Simulation summary

At the PBEsol level, oxygen as an impurity at the asymmetrical 52.2° (3 4̄ 0)//(2 1̄1 10) boundary (Σ = 75) in RuAl with the CsCl structure (lowest arrangement found, 1.5 solute atoms per nm²) (remark: not checked against measurements) shows an average segregation energy per solute atom relative to the most stable site in bulk RuAl (negative if bound) of -1.86 eV.